First-principles data

Formula & Space group & System & Method & Remark & Result \\
\hline
CF-type calcium monoaluminate & - & at 4 GPa & PBEsol & - & calculated lowest direct band-gap energy E$_{dir}$ 4.815 eV \\
Ag8In3Sb & R3m & - & HSE06 & - & volume per atom 20.5 A^3/atom \\
CuRu$_{5}$Nb$_{4}$ & C2/m, monoclinic & - & r²SCAN+rVV10 & - & DOS within ~0.2 eV of E$_{F}$ 0.488 states/eV per atom \\
InGaTeS & Cm & Cm order with 50% unlike pairs & LDA & doubtful: it includes the strain energy of another functional's geometry & relative energy taking the Pm atomic ordering with 100% unlike-species pairs as zero 28.35 meV atom⁻¹ \\